Calculated properties

Compound; Symmetry; Case; Method; Remark; Result
otherwise clean InAs(110); -; reaction C2H5* + H* → C2H6(g) (recombinative desorption) at two bonded surface atoms (In-C2H5 and As-H), 1.57 nm² cell; transition-state theory on RPBE//r2SCAN+rVV10; r2SCAN+rVV10 missed its lab check on barriers; "log10 k (k in s⁻¹) at 400 °C 2.5; log10 k (k in s⁻¹) at 550 °C 4.4; log10 k (k in s⁻¹) at 700 °C 5.7"
otherwise clean Si(001)-2×1, with its top layer of Ge; -; "reaction SnH2* → SnH* + H* (decomposition of an adsorbed fragment; the group's H moves to a surface Ge atom that is bonded to its site) bridging neighbouring atoms of two dimers in one row (Ge and Ge), 2.36 nm² cell"; transition-state theory on rev-vdW-DF2//r2SCAN+rVV10; "r2SCAN+rVV10 missed its lab check on barriers; the reference surface relaxed to a lower form"; "log₁₀ k at 400 °C (barrier crossing, k in s⁻¹) 9.5; log₁₀ k at 600 °C (barrier crossing, k in s⁻¹) 10.2; log₁₀ k at 800 °C (barrier crossing, k in s⁻¹) 10.7; log₁₀ k at 1000 °C (barrier crossing, k in s⁻¹) 11.0"
HfO2 (polar orthorhombic Pca2₁) doped with Eu on 12.5% of the cation sublattice and charge-balanced by vacancies on 3.12% of O sites; -; fully relaxed, one Hf28Eu4O62 SQS, uniform shift-across (SA) switching path through Pbcm, O passing through the cation planes; HSE06 on r2SCAN+rVV10 geometries; not checked against measurements; polarisation switching barrier 201.0 meV per formula unit
ZrB2 (zirconium boride); P6/mmm; O hopping between interstitial positions, slowest direction, parallel to [001]; PBEsol + harmonic transition-state theory on rescaled r2SCAN geometries and vibrations; not checked against measurements; "log₁₀ D (D in m²/s) at 100 °C -20.2; log₁₀ D (D in m²/s) at 400 °C -14.3; log₁₀ D (D in m²/s) at 800 °C -11.6; diffusion activation energy Q (from the slope of the Arrhenius plot at 400 °C) 0.97 eV; log10 of the diffusion pre-exponential factor D_0 (m²/s) at 400 °C -7.1"
ZrO2 + 6.25 at.% La (cation basis), orthorhombic Pbca, antipolar, with 1.56% of O sites empty to balance the dopant charge; -; -3% biaxial strain relative to the polar phase's (001) plane, lowest-energy orientation for this phase, one Zr30La2O63 SQS cell; DFT (r2SCAN); not checked against measurements; ΔE relative to the polar Pca2_1 film -65.6 meV per formula unit
the gas-phase oxygen transfer Cu(acac) + N2O → CuO(acac) + N2; -; acac: acetylacetonate; ωB97M-V//ωB97X-D3(BJ); "this method missed its lab check on activation energies; a far lower saddle may exist"; enthalpy of the transition state at 298 K relative to the separated reactants for step 2 of 2 on the triplet pathway 76.7 kJ mol⁻¹
the reaction AlHI* → AlI* + H* on Al/Cu-terminated θ-CuAl2(101); -; -; rev-vdW-DF2; the saddle has no imaginary mode on a rigid slab; "length of the breaking Al-H bond in the transition state 1.89 Å; q_Bader(ads) at the TS -0.21 e; ZPE(TS) − ZPE(reactant state) -0.03 eV"
inward diffusion of N at the Al-terminated Al3Ta(110) surface; -; 1.4 N atoms/nm², from its most stable site up to 2.15 Å deep to that 2.15 to 5 Å deep; r2SCAN+rVV10 + harmonic transition-state theory on rescaled rev-vdW-DF2 geometries and vibrations; not checked against measurements; "decimal logarithm of the rate constant k in reciprocal seconds at 200 °C -1.3; decimal logarithm of the rate constant k in reciprocal seconds at 300 °C 1.1; decimal logarithm of the rate constant k in reciprocal seconds at 400 °C 2.9"
the aqueous oxidation of the Si-Si bond of SiHF2-SiH3 (a cluster model of silicon) by ClO⁻; -; 3 further explicit waters, etchant at 1 mol/L, multistep oxidation; DLPNO-CCSD(T)/CBS//B3LYP-D4 plus ωB97M-V/SMD solvation; this method missed its lab check; "ΔG of the reactant complex vs. separated reactants (25 °C) 32.6 kJ mol⁻¹; ΔG of the first intermediate (adduct) vs. separated reactants at 25 °C 27.0 kJ mol⁻¹; ΔG(IM2) relative to isolated reactants (adduct, T = 25 °C) -13.0 kJ mol⁻¹; Gibbs energy of the third transition state relative to the separated reactants (Si-O forms, Si-Si breaks and O-Cl breaks, 25 °C) 7.1 kJ/mol; product-complex free energy at 25 °C, referenced to the free reactants -503.8 kJ mol⁻¹"
amorphous InGaZnO_x (In/Ga/Zn molar ratio 2/3/1); -; "Ga atom (bonded to 4 O; 3.84 Å from the defect) at an O vacancy holding one H (charge -1; as H on metal; the missing O was bonded to 1 In and 2 Ga; nearest metals In at 1.8 Å, Ga at 1.8 Å, Ga at 2.4 Å, Zn at 2.8 Å and In at 2.9 Å)"; DFT (r2SCAN); "such values missed their lab check; a learned potential made the glass; metals trap two of the electrons, and in HSE06 such forms are almost never as stable as charge +1"; "NQCC C_Q for Ga-71 9.3 MHz; η_Q 0.69"
gas-phase ligand exchange Cu(P(CH3)3)(acac) + BH3 → CuH(P(CH3)3) + BH2OC(CH3)(CHC(CH3)(O)); -; acac: acetylacetonate; ωB97X-D3(BJ); -; "entropy of the singlet transition state relative to the separated reactants at 298 K and 1 bar -159.6 J/(mol K); zero-point energy correction to the activation enthalpy from separated reactants (singlet pathway) 7.2 kJ mol⁻¹"
α-Al2O3; R-3c; Y on Al's site next to Y on Al's site, charge -1, spin 1/2, about C1 symmetry, nucleus: Al with 6 O at 1.81 to 1.99 Å, 4.73 Å from the atom with the most spin; PBEsol on HSE06 geometries; the isotropic part lacks core polarization; "isotropic component of the aluminum-27 hyperfine interaction 64.4 MHz; axial part b of the aluminum-27 hyperfine interaction (A∥ = A_iso + 2b) 1.24 MHz"
bilayer GaSe-type In2SeTe, AbbA BaaB stacking, top layer flipped relative to the bottom one so that Te faces Te, top layer Te-In-In-Se from the bottom; -; sites labeled bottom to top, uppercase for anions and lowercase for cations; r2SCAN+rVV10; not checked against measurements; "vertical distance between the nearest atomic planes of adjacent layers 3.443 Å; interlayer shear phonon frequency with the layers treated as rigid 11.5 1/cm; interlayer breathing frequency ω_LB in the rigid-layer model 21.3 1/cm"
gaseous NiCl2(AsH3); -; name: (arsine)dichloronickel; binary-encounter-Bethe (BEB) theory on G0W0 levels//ωB97X-D3(BJ); not checked against measurements; "total electron-impact ionization cross section at 10 eV 0.00371 Å²; total electron-impact ionization cross section at 12 eV 0.460 Å²; total electron-impact ionization cross section at 15 eV 2.31 Å²; total electron-impact ionization cross section at 20 eV 5.48 Å²; total electron-impact ionization cross section at 30 eV 9.79 Å²; total electron-impact ionization cross section at 50 eV 13.4 Å²"
intermetallic Ru2Al3; I4/mmm; Fe_Al center, energetically preferred site among the inequivalent ones; optB86b-vdW on r2SCAN geometries; not checked against measurements; heat of solution of iron (references: bulk Fe and bulk Al) 1.55 eV
reaction Ir(CH2CHCHCH2)(Cp)* → Ir(CH2CHCCH2)(Cp)* + H* on Ir(111) precovered with 5.6 CO per nm²; -; surface cell area 1.61 nm²; rev-vdW-DF2; "this method missed its lab check on clean surfaces' barriers; the barrier may be too low, as DFT didn't follow the whole path; the saddle is mainly another motion than the bond's breaking"; "intrinsic activation energy of the surface step, from the adsorbed reactant 0.32 eV; transition-state energy relative to that on the clean surface, both referenced to the gas phase 0.04 eV"
MgO (magnesium monoxide); -; substitutional vanadium impurity at the Mg site, charge 0, spin 3/2, about Oh symmetry, nucleus: V with 6 O at 2.14 Å, part of the defect and with the most spin; r2SCAN on HSE06 geometries; "transition-metal guests' couplings missed their lab check; the orbital term is left out, and may be large"; "isotropic hyperfine constant a_iso of vanadium-51 -102 MHz; b(⁵¹V) (A_∥ = a + 2b) 0.00 MHz"
Si-substituted InSb (F-43m, 6.25% Si occupancy on the In site, 9.0×10²⁰ cm⁻³); -; neutral dopant superlattice, r2SCAN+rVV10 cell parameters of the undoped host; DFT (r2SCAN); not checked against measurements; difference in Fermi level depth in the conduction band (with SOC minus without, undoped host, rigid bands, equal electron count) -0.127 eV
hydroxylated monoclinic ZrO2(001), with 7.5 bridging OH per nm²; -; reaction O-H* + HfCl4 → O-HfCl3* + HCl (first ligand exchange), 1.07 nm² cell; RPBE//r2SCAN+rVV10; "r2SCAN+rVV10 missed its lab check on barriers; a higher saddle may lie on the way; a lower path may exist; the saddle covers only a later part of the step; the saddle covers only part of the step"; activation energy of the reverse reaction starting from the adsorbed products 0.70 eV
single Cl atom on IrAl(110) (Al/Ir termination) with 6.8 preadsorbed Al(CH3) per nm²; -; surface cell area 1.02 nm²; optB88-vdW//rev-vdW-DF2; "the same calculation in rev-vdW-DF2 missed its lab check on clean surfaces; the layer rearranges into a higher form than its reference, and a lower one may exist; an adsorbed state may be short-lived"; "adsorption energy ΔE_ads (exothermic negative) -1.81 eV; adsorption energy penalty vs. the clean surface (positive = weaker binding) 1.44 eV"
Ge (germanium); -; P_Ge-S_Ge, at the measured lattice, charge +1, C3v symmetry, local vibrational mode: the 2nd highest of 2, 2-fold degenerate; DFT (PBEsol); -; harmonic frequency calculated in the 64-atom host supercell with one k-point 294 1/cm
amorphous InGaZnO_x (In/Ga/Zn molar ratio 4/1/1); -; "Ga atom (bonded to 4 O; 3.19 Å from the defect) at interstitial H (charge -1; as H on metal; nearest metals In at 1.8 Å, Zn at 2.0 Å, In at 2.6 Å, Ga at 3.0 Å and Ga at 3.2 Å)"; DFT (r2SCAN); "such values missed their lab check; a learned potential made the glass; usually not the lowest form at this charge"; "NQCC C_Q for Ga-71 11.4 MHz; η_Q 0.47"
InGaZnO4 (indium gallium zinc oxide); P2/m; F_O-F_i, cations ordered, O site, first shell of 2 Ga + 2 Zn with mean distance 1.99 Å, m_tot = 2 μB at q = +2 and 1 μB at q = +1, metastable (not lowest-energy) state at q = +1; DD-r2SCAN; "from an extrapolated curve; such barriers missed their lab check, and real ones can be far lower"; "classical thermal barrier for electron capture from the 1D configuration-coordinate model, starting charge state +2 0.84 eV; Marcus barrier for conduction-band electron capture by the +2 charge state 0.81 eV; hole capture barrier E_b (classical, CCD, initial charge state q = +1) 0.05 eV; Marcus barrier height for hole trapping at the defect with charge +1 0.05 eV"
β-gallium sesquioxide; -; Li_Ga-H_i, charge +1, spin 1, on the Ga site with 4 O at a mean 1.84 Å, about Cs symmetry, nucleus: Ga with 4 O at 1.83 to 1.86 Å, 3.26 Å from the atom with the most spin, mean of 2 alike; hybrid DFT (HSE06); the isotropic part lacks core polarization; "Fermi contact term for ⁶⁹Ga -9.81 MHz; axial hyperfine coupling constant b of ⁶⁹Ga (with A∥ = a + 2b) 0.28 MHz"
hydrolysis of the Ge–Si bond in the SiGe cluster model GeH2(SiH3)-SiH3 by H2O in aqueous solution; -; direct mechanism in pure water, no adduct, 6 extra explicit H2O; r2SCAN-D4/SMD//B3LYP-D4; "this method missed its lab check; no saddle was found, so a constrained structure stands in for it"; Gibbs energy of the first transition state relative to the separated reactants (Ge-O forms, Ge-Si breaks and 2 H transfers, 25 °C) 186.1 kJ/mol
step in which adsorbed MoCl4 and adsorbed SiI3 react to give adsorbed MoCl3 and adsorbed SiClI3 on Si-terminated Mo5Si3(110); -; -; harmonic transition-state theory on optB88-vdW//rev-vdW-DF2; "the same calculation in rev-vdW-DF2 missed its lab check on barriers; close to its periodic image, so may depend on the cell's size; the barrier may be far too high, as the path may not begin at the reactant's lowest pose; the path may not begin at the reactant's pose; only an estimate, as no saddle converged; further bonds break past the saddle"; log10 of the site-normalized backward rate constant in s⁻¹ at unit coverages, 300 °C -13.7
ZnSe (F-43m) with Na on 6.25% of the Zn sites (1.4×10²¹ cm⁻³); -; periodic array of neutral dopants, at the undoped r2SCAN lattice, no spin-orbit coupling; DFT (r2SCAN); the same calculation in HSE06 missed its lab check; "BM shift (undoped host, RBA, same hole density p) 0.428 eV; optical hole mass with E_F shifted rigidly in the undoped host bands to give the same hole count 0.717 m0; unscreened plasma energy of the undoped host in the rigid-band approximation at the same hole concentration 1.63 eV"
amorphous In-Ga mixed oxide with a molar In-to-Ga ratio of 2:1; -; "O atom (bonded to 4 In; 3.79 Å from the defect) at interstitial H (charge +1; as a hydroxyl; nearest metals In at 2.5 Å, In at 2.6 Å, In at 2.7 Å, In at 2.7 Å and Ga at 3.2 Å)"; HSE06 on r2SCAN geometries; "such values missed their lab check; a learned potential made the glass"; electric quadrupole coupling constant C_Q of the O-17 nucleus 2.22 MHz
amorphous InGaZnO_x (In/Ga/Zn molar ratio 3/1/1); -; "Zn atom (bonded to 4 O; 2.38 Å from the defect) at an O vacancy holding two H (charge +2; as one H on metal and a hydroxyl; the missing O was bonded to 3 In and 1 Zn; nearest metals In at 2.1 Å, In at 2.2 Å, Zn at 2.7 Å, In at 2.7 Å and Zn at 2.9 Å)"; DFT (r2SCAN); "not checked against measurements; a learned potential made the glass; without the cell's charged background, about 0.2 eV higher per unit of positive charge; with the core hole its sign may differ"; "initial-state chemical shift of the Zn 1s binding energy from its mean in the defect-free film 0.37 eV; initial-state ΔBE(Zn 1s) vs. the same atom without the defect 0.23 eV"
gaseous CuCp(OH); -; name: (cyclopentadienyl)(hydroxo)copper; binary-encounter-Bethe (BEB) theory on G0W0 levels//ωB97X-D3(BJ); not checked against measurements; "rate coefficient for ionization by electron impact (Maxwell–Boltzmann distribution, k_BT_e = 2 eV) 4.9e-16 m³/s; rate coefficient for ionization by electron impact (Maxwell–Boltzmann distribution, k_BT_e = 3 eV) 3.5e-15 m³/s; rate coefficient for ionization by electron impact (Maxwell–Boltzmann distribution, k_BT_e = 5 eV) 2.1e-14 m³/s; rate coefficient for ionization by electron impact (Maxwell–Boltzmann distribution, k_BT_e = 10 eV) 1.1e-13 m³/s"
the transition state in the aqueous cleavage of the Sc-N bond of ScF2(H2O)-NHSc(OH)2(H2O) (a cluster model of ScN) by water; -; "3 further explicit waters, in pure water, hydrolysis; at this point: Sc-N breaks and H transfer"; B3LYP-D4/C-PCM; -; "Sc–N distance to the leaving group 2.858 Å; abs(ν_imag) 151 1/cm"
gaseous Y(NH2)(OiPr)2; -; name: amidodiisopropoxoyttrium; binary-encounter-Bethe (BEB) theory on Hartree-Fock orbitals with an ωB97M-V threshold; not checked against measurements; "peak electron-impact total ionization cross section (TICS) 25.6 Å²; electron energy at which the ionization cross section peaks 80 eV"